Computed values

A surface O atom (bonded to 2 Ti, and to Ta of the adsorbate; 0.1 Å above the adsorbate-free surface's top heavy atom) beside intact adsorbed TaCl5 on bare anatase-phase TiO2 (101) substrate (areal coverage of 0.86 per square nanometer) was studied in r2SCAN ΔSCF on r2SCAN+rVV10 geometries (remark: its lab check passed, but had no case like this), where its O 1s binding energy (referenced to the vacuum level of the adsorbate-free surface, calibrated to one measured line) equals 536.17 eV, its O 1s binding energy shift relative to the substrate peak equals 0.59 eV, its ΔBE_initial(O 1s) vs. substrate peak equals 0.41 eV and its final-state contribution to the O 1s core-level shift relative to the substrate peak equals 0.18 eV.

an adlayer of atomic Cl on Al-terminated NiAl(100) (1.0 nm² cell) was studied in rev-vdW-DF2, where its work function at a coverage of 7.0 per nm² equals 5.14 eV, its adsorbate Bader charge, averaged over the adlayer, at 7.0 adsorbates/nm² equals -0.83 e, its work function at a coverage of 8.0 per nm² equals 5.56 eV, its adsorbate Bader charge, averaged over the adlayer, at 8.0 adsorbates/nm² equals -0.80 e, its work function at a coverage of 9.0 per nm² equals 5.76 eV and its adsorbate Bader charge, averaged over the adlayer, at 9.0 adsorbates/nm² equals -0.79 e.

Interstitial H (charge +1; 2.3 Å into the 4H-SiC from the interface at the C face (000-1) of 4H-SiC; nearest its centre are H at 0.0 Å, C at 1.1 Å and Si at 2.0 Å) in a stack of nitrided SiO2 on the polar faces of 4H-SiC was studied in PBEsol on HSE06 geometries (remark: atoms' shifts narrowly missed their lab check; one small model of the interface), where its initial-state Si 2p binding energy shift due to the defect, for a single atom 3.1 Å from the defect centre equals 0.35 eV, its change in C 1s binding energy on introducing the defect (initial-state model, 2-atom average at 3.1 Å from the defect centre) equals 0.27 eV, its change in Si 2p binding energy on introducing the defect (initial-state model, 2-atom average at 3.2 Å from the defect centre) equals 0.34 eV, its change in C 1s binding energy on introducing the defect (initial-state model, 2-atom average at 3.2 Å from the defect centre) equals 0.28 eV and its initial-state C 1s binding energy shift due to the defect, for a single atom 3.3 Å from the defect centre equals 0.32 eV.

A free-standing (0001) slab, 0.72 nm thick, of TaN (tantalum nitride) (P-6m2) (5-atomic-layer slab, Ta termination on both surfaces, ordered F overlayer adsorbed on the upper one at a coverage of 6.7 atoms/nm², 300 K, current ∥ [11-20]) was studied in PBEsol on rescaled r2SCAN geometries (remark: not checked against measurements; functionals differ widely on its moments), where its Sharvin conductance per unit width with E_F shifted by -0.2 eV equals 6.27 G₀/nm, its Sharvin conductance per unit width with E_F shifted by -0.1 eV equals 5.44 G₀/nm, its Sharvin conductance per unit width with E_F shifted by +0.1 eV equals 3.90 G₀/nm and its Sharvin conductance per unit width with E_F shifted by +0.2 eV equals 3.34 G₀/nm.

HF-induced splitting of Al(OH)2(H2O)-SbH2 (AlSb model cluster) at its Al–Sb bond under aqueous conditions (3 additional explicit water molecules, 1 M etchant, pathway in which the metal first binds the incoming group) was studied in ωB97M-V/SMD//B3LYP-D4 (remark: this method missed its lab check; includes the metal's uptake of water; the metal may hold too few waters), where its Gibbs energy of the second intermediate relative to the separated reactants (with the bond broken and a new group other than water on the metal, 25 °C) equals -56.7 kJ/mol and its G_rel of the 3rd TS (H transfer, T = 25 °C, zero at separated reactants) equals -36.9 kJ/mol.

Sn at the (11-24)[1-100] symmetric tilt grain boundary in hcp Ru (one solute atom per 0.65 nm²) was studied in DFT (PBEsol) (remark: the same calculation in r2SCAN missed its lab check), where its energy change on moving the solute from a substitutional site in bulk Ru to the most stable segregation site equals -1.18 eV.

Within r2SCAN+rVV10, a single Mn adatom at an A step (with a square microfacet) of Ni(111) (remark: this method missed its lab check on barriers) is found to have an activation energy for adatom hopping on the upper terrace of 0.042 eV, an E_d for hopping along the lower side of the step edge of 0.234 eV, a downhill hopping barrier across the step, from the upper edge of 0.453 eV, an ESB for a descending hop (descent transition state relative to terrace transition state) of 0.612 eV, an activation energy for step descent via the exchange mechanism, starting at the upper edge of 0.510 eV and an ESB for descent by exchange (descent transition state relative to terrace transition state) of 0.669 eV.

Within DFT (PBEsol), t-phase (P42/nmc) ZrO2 containing 6.25 at.% Al on a cation basis and compensating V_O on 1.56% of the O sites, with Al successively filling adjacent cation planes parallel to (001) of the polar phase (relaxed lattice, Zr30Al2O63 simulation cell) (remark: the same calculation in r2SCAN+rVV10 missed its lab check) is found to have an ε_r^S (static, mean) of 43.9, a smallest principal static relative permittivity, strain-clamped of 21.1, a middle principal static relative permittivity at fixed strain of 51.1 and a largest eigenvalue of the static dielectric tensor at fixed strain of 59.6.

Within r2SCAN ΔSCF on r2SCAN+rVV10 geometries, an Al atom (in AlHO; bonded to O, and to 3 O of the surface) of the adsorbed product of the step (O)2AlCl* + H2O → (O)2Al(OH)* + HCl (earlier: AlCl3 monomer binds at O-H and loses Cl as HCl, then the grafted group loses Cl as HCl to another O-H) on hydroxylated (0001) surface of α-Al2O3 with a bridging OH density of 15.3 nm⁻² (areal coverage of 0.73 per square nanometer) (remark: its lab check passed, but had no case like this; its calibration, in a metal, may not carry over; the product may have lower forms) is found to have an Al 2p3/2 binding energy (referenced to the vacuum level of the adsorbate-free surface, calibrated to one measured line) of 77.48 eV.

One impact of a neutral 25 eV Kr atom on Si(100)-(2×1), with one Br on each dimer atom (incident along the normal, on a line that passes 0.93 Å from Br 2.1 Å above the top and 0.70 Å from Si at the top, slab at 0 K, depths below the host's highest atom, negative above it) was studied in r2SCAN molecular dynamics (remark: one trajectory, not a mean), where its increase in potential energy at t = 69.5 fs equals 3.41 eV, its increase in potential energy at t = 106.9 fs equals 11.29 eV, its increase in potential energy at t = 190.9 fs equals 15.25 eV, its increase in potential energy at t = 307.9 fs equals 14.30 eV, its increase in potential energy at t = 373.9 fs equals 12.11 eV and its increase in potential energy at t = 415.9 fs equals 10.18 eV.

Within r2SCAN molecular dynamics, one impact of a neutral 50 eV Ar atom on α-quartz SiO2(0001) with 9.7 geminal silanols per nm², after 9.7 exchanges per nm² of OH for Cl (incident along the normal, on a line that passes 1.93 Å from Cl 0.7 Å above the top and 0.54 Å from O 1.4 Å below the top, slab at 0 K, depths below the host's highest atom, negative above it) (remark: one trajectory, not a mean) is found to have a total kinetic energy of the slab atoms after 0.8 fs of 0.00 eV, a total kinetic energy of the slab atoms after 5 fs of 0.00 eV, a total kinetic energy of the slab atoms after 9.2 fs of 0.00 eV, a total kinetic energy of the slab atoms after 13.4 fs of 0.04 eV, a total kinetic energy of the slab atoms after 17.6 fs of 0.28 eV and a total kinetic energy of the slab atoms after 22 fs of 0.89 eV.

Within rev-vdW-DF2, CH2 adsorbed on Ir(111) precovered with 1.9 (EtCp) per nm² (1.61 nm² cell) (remark: this method missed its lab check on clean surfaces; an adsorbed state may be short-lived) is found to have an energy of formation from CH4(g) and H2(g) of 0.75 eV.

one additional N atom incorporated in an amorphous W36Si14N50 matrix (in one cell, at the most stable site, with nearby atoms Si 1.69, W 1.87, W 2.17 Å away) was studied in r2SCAN meta-GGA (remark: a learned potential made the glass), where its N net atomic charge (Bader partitioning) equals -1.68 e, its rough estimate of the partial volume of nitrogen equals 5.8 Å³ and its maximum host-atom displacement d_max (found for silicon) equals 0.35 Å.

Within rev-vdW-DF2, the reaction Si3H8* → SiH3SiH2SiH2* + H* on Si-terminated NiSi2(111) precovered with 15.6 Ni per nm² (1.15 nm² cell) (remark: this method missed its lab check on clean surfaces' barriers; an adsorbate has partly split; it may split as it lands) is found to have an activation energy from the adsorbed reactant of 0.25 eV.

Within r2SCAN meta-GGA, substitutional sodium on an titanium site in a-TiB2 (mean value over the sites sampled) (remark: not checked against measurements; a learned potential made the glass; some hops end in hardly any well; sites were chosen for an easy hop of the host's atom) is found to have a barrier to jump into a neighbouring Ti vacancy of 0.64 eV and an E_a(vacancy hop) − E_a(Ti self-hop), from barrier difference minus vacancy binding of -1.29 eV.

The Ba–Nb complex (Ba_Hf–Nb_Hf) in monoclinic hafnia (P21/c) (charge -2, spin 1/2, about C1 symmetry, nucleus: O with 3 Hf at 2.02 to 2.38 Å, 1 O at 2.32 Å and 1 Nb at 2.38 Å, 2.38 Å from the atom with the most spin) was studied in r2SCAN on HSE06 geometries (remark: in a test radical the isotropic part was over 25% off the all-electron value), where its Fermi contact hyperfine coupling a_iso of ¹⁷O equals -2.90 MHz and its uniaxial hyperfine constant b of the oxygen-17 nucleus (A∥ = a + 2b) equals -2.36 MHz.